Within PBEsol, Fr2Ag3Au3S4 (P-1) (remark: doubtful: the cell and its end members may not have kept one structure) is found to have an energy of mixing from FrAg3S2 and FrAu3S2 in the P-3m1 structure of -10.50 meV/atom.